[HSE06] orthorhombic Hg4S3Se (Pmn21): calculated band gap E_g = 0.37 eV
[HSE06] rhombohedral Hg2Zn3S2Te3 (R3m), +1% biaxial strain in (10-10), no Poisson relaxation: E_strain = 2.101 meV/atom, average in-plane normal stress (+ tensile, − compressive) = 1.176 GPa
[PBEsol] Lu2In2S (R-3m): formation energy per atom = -0.90 eV per atom
[HSE06+D3] cubic Xe (Pm-3n) (remark: without LO-TO splitting): highest optical phonon frequency at Γ = 44 cm-1
[r2SCAN] orthorhombic GeSnO4 (Cmmm): Debye temperature from elastic constants = 638.8 K
[MACE-MPA-0 (machine-learned potential)] FeCo5 (P-62m): V/N = 11.1 Å³/atom
[r2SCAN] tetragonal Zn2OSe (I-42d): V/N = 16.4 Å³/atom
[HSE06] triclinic BeCdGeS3O (P1), +2% biaxial strain in (010), no Poisson relaxation: calculated minimum vertical band gap = 2.945 eV